Within PET-OMAD-S (machine-learned potential), Sc5N4P [C2/m, monoclinic] (-0.5% uniaxial strain parallel to [010]) is found to have an average volume per atom of 12.5 Å3/atom.